First-principles data

PBEsol gives stannite-type Cu2HgSnTe4 a formation energy from the elements of -0.1 eV atom⁻¹. HSE06 gives TaAlIr<sub>3</sub> (Cmcm, #63) a formation energy from the elements of -0.7 eV atom⁻¹. RPA@r2SCAN predicts that ZrSSe (P-3m1, #164) has a formation energy from the elements of -1.7 eV atom⁻¹. PET-OMat-S (machine-learned potential) gives BaAg5 (F-43m) a formation energy from the elements of -0.1 eV atom⁻¹. r2SCAN gives ordered Sc<sub>0.4</sub>Ga<sub>0.2</sub>Al<sub>0.4</sub>N (R3m, #160) a formation energy from the elements of -1.4 eV atom⁻¹. MACE-MPA-0 (machine-learned potential) predicts that Ti6Ru2ZnCd3 (I4mm) (remark: doubtful: it relaxed to a cell whose proportions differ from the given one's by over 8%) has a formation energy from the elements of -0.2 eV atom⁻¹. MACE-MPA-0 (machine-learned potential) predicts that Co<sub>4</sub>RuWSi<sub>4</sub> (Cmmm, #65) has a formation energy from the elements of -0.2 eV atom⁻¹. LDA predicts that stannite Cu<sub>2</sub>HgGeTe<sub>4</sub> (remark: doubtful: it includes the strain energy of another functional's geometry) has a formation energy from the elements of 0.0 eV atom⁻¹.